Calculated properties

compound  space group  case  functional  remark  unit cell dimension c [angstrom]
alpha-technetium trichloride  -  iodine-on-chlorine substitution (I$_{\mathrm{Cl}}$) (site 2 of 3), 1 of 18 replaced  r²SCAN+rVV10  doubtful  19.73
Mo$_{2}$STe$_{3}$  #187  tungsten-on-molybdenum substitution (W$_{\mathrm{Mo}}$) (site 1 of 3), 1 of 12 replaced  r²SCAN+rVV10  doubtful  27.54